crystal, space group, theory, bulk modulus B [GPa]
bismuth antimonide BiSb7, R3m, MACE-MPA-0 (machine-learned potential), 35
BaSrAg2PAs, Imm2, PET-OMat-S (machine-learned potential), 49
Hg4ZnSSe4, R3m, Stillinger-Weber (force field), 58
sodium silver thorium sulfide Na2Ag2ThS4, C2/m, GGA-PBEsol, 37
lutetium copper oxide LuCuO2, R-3m, GGA-PBEsol, 134
Cu6InSb, P-6m2, PET-OMat-S (machine-learned potential), 97
V6ZnAu intermetallic, Pm-3, GGA-PBEsol, 197
RuRh3Al4 intermetallic, P4/mmm, PET-OMAD-S (machine-learned potential), 193
Ti2Ag2C, R-3m, MACE-MPA-0 (machine-learned potential), 104
RbTlI2O6, Pm, GGA-PBEsol, 28
Ti2NbC2Si, P63mc, GGA-PBEsol, 214
CaPd2Zn2, I4/mmm, GGA-PBEsol, 86